DFT results

formula & symmetry & case & theory & heat of formation [eV/atom] \\
\hline
Cs1 Cu2 H1 O2 & Cm, monoclinic & - & r2SCAN+rVV10 & -0.91 \\
Ag1 Mg1 Pb2 Y2 & Immm, orthorhombic & spin-restricted & DFT-r2SCAN & -0.50 \\